First-principles data

Task: estimate the DFT-r2SCAN result for MgHf2Ni4Al [P-3m1, No. 164].
Answer: lattice constant a 4.111 Å, lattice constant c 7.939 Å, density 9.190 g/cm³ and mean distance to the nearest neighbour 2.516 Å

Task: estimate the DFT-PBEsol result for Cu2HgPbS3Se [Cm, No. 8].
Answer: volume 22.5 Å³/atom

Task: estimate the DFT-r2SCAN result for Mg2PbZnTe4 [Pm] (+1.5% uniaxial strain along [100]).
Answer: lattice constant a 7.728 Å, lattice constant b 4.512 Å, lattice constant c 8.717 Å, density 5.019 g/cm³, mean distance to the nearest neighbour 2.759 Å and shortest distance from Mg to its first shell of neighbours 2.787 Å

Task: estimate the MACE-MPA-0 (machine-learned potential) result for Ru2CuAl [P2/m, No. 10].
Answer: bulk modulus 202 GPa